Calculated properties

[DFT-PBEsol] (010) Ca2YAu2AgIn3 surface (Amm2), 6.8-Å-thick slab: density of states within about 0.2 eV of the Fermi level = 0.793 states/eV per atom
[AM05] (100) LaPtAuSi2 surface (P4/nmm), 8.6-Å-thick slab: density of states within about 0.2 eV of the Fermi level = 0.572 states/eV per atom
[vdW-DF3-opt1] Ta2W3Mo2, (10-11)-oriented slab, film thickness ~11 Å, plane indexed on the ordered lattice: density of states within about 0.2 eV of the Fermi level = 0.728 states/eV per atom
[HSEsol+SOC] LaYPdCu (F-43m): density of states within about 0.2 eV of the Fermi level = 0.622 states/eV per atom
[r2SCAN+rVV10] (11-20) AlB2-type ScZn2 surface, 4.3-Å-thick slab: density of states within about 0.2 eV of the Fermi level = 1.039 states/eV per atom
[DFT-r2SCAN] TaMo2Si6 (C2/m): density of states within about 0.2 eV of the Fermi level = 0.282 states/eV per atom
[r2SCAN+SOC] Sr3CaZn2 (P4/mmm): density of states within about 0.2 eV of the Fermi level = 0.827 states/eV per atom
[DFT-HSE06] (110) MgRuRhSi surface (F-43m), 6.3-Å-thick slab (remark: doubtful): density of states within about 0.2 eV of the Fermi level = 0.339 states/eV per atom
[MS-PBEl] Ni2In2Bi (P3m1): density of states within about 0.2 eV of the Fermi level = 0.481 states/eV per atom
[HISS] Ba2SrAg (R3m), (11-20) surface, 9.0 Å film: density of states within about 0.2 eV of the Fermi level = 1.185 states/eV per atom
[DFT-PBEsol] (100) LaRhNiSnAs surface (P4/nmm), 12.8-Å-thick slab: density of states within about 0.2 eV of the Fermi level = 0.684 states/eV per atom
[DFT-PBEsol] (101) tetragonal U3Si surface, 9.7-Å-thick slab: density of states within about 0.2 eV of the Fermi level = 2.601 states/eV per atom
[GAM] (10-10) Sc3CoIn surface (P63/mmc), 17.7-Å-thick slab: density of states within about 0.2 eV of the Fermi level = 0.932 states/eV per atom
[SOGGA] Ni3Te2Se4 (C2/m), (110) surface, 7.2 Å film: density of states within about 0.2 eV of the Fermi level = 0.637 states/eV per atom
[DFT-HSE06] (100) Ba4Sr4Ca5 surface (I4/m), 7.4-Å-thick slab: density of states within about 0.2 eV of the Fermi level = 1.157 states/eV per atom
[vdW-DF3-opt1] (110) Ti3MoCu2 surface (P4/mmm), 8.9-Å-thick slab: density of states within about 0.2 eV of the Fermi level = 1.193 states/eV per atom